NaTl2AlF6 [Fm-3m], (110) surface, 5.9 Å film
functional: HSE
ionization energy: 7.7 eV

(010) SnSrS2 surface [Cm], 5.9 Å thick layer
functional: LDA
computed VBM–CBM gap: 1.7 eV

AgPd2B [R3m], neutral palladium vacancy (V_{Pd}) (site 2 of 2), cell size N_atoms = 28
functional: r²SCAN
electronic DOS in a window of about ±0.4 eV centered on the Fermi energy: 0.223 states/eV per atom

Ga2AgLa2 [C2/m], neutral lanthanum on the silver site (La_{Ag}), cell size N_atoms = 30
functional: r²SCAN
average outward relaxation of the first-neighbor shell around the defect: 0.145 Å
maximum host-atom displacement: 0.325 Å